Simulation summary

- corundum (Al$_2$O$_3$), Hf incorporated on the Al sublattice (Hf$_\text{Al}$), charge 0, spin 1/2, about C3 symmetry, nucleus: Al with 6 O at 1.85 to 1.99 Å, 5.02 Å from the atom with the most spin, mean of 3 alike: DD-PBE0 on HSE06 geometries ²⁷Al C$_Q$ 2.53 MHz, local spin population from Voronoi analysis 0.001 electrons
- wurtzite AlN, vacancy–O defect pair (V$_\text{N}$–O$_\text{N}$), charge -1, spin 1/2, about Cs symmetry, nucleus: Al with 4 N at 1.86 to 1.90 Å, 5.2 Å from the atom with the most spin, mean of 2 alike: DD-PBE0 on HSE06 geometries (remark: the sign means little, as η is near 1) ²⁷Al C$_Q$ 2.38 MHz